Computed values

We ran r2SCAN molecular dynamics on the recoil ejection of I from the surface of I-modified H-Si(111) (originally one H on each top Si, 2.6 I/nm² in place of H) (individual trajectory of iodine recoiling perpendicularly outward from the very top of the slab, initial kinetic energy 4.287 eV, 1 I–Si bond to the surface, 0 K, 1.15 nm² cell) and found that its peak pull-back force F_max(I) is 2.05 eV/Å, its outward normal displacement of I at peak force is 0.85 Å, its polar emission angle as the I comes clear of the surface is 0 degrees, its lateral KE of the ejected I as it comes clear is 0.00 eV, its substrate kinetic energy as the iodine atom escapes from the surface is 0.56 eV and its displacement of the most displaced slab atom as the iodine atom clears the surface is 0.26 Å.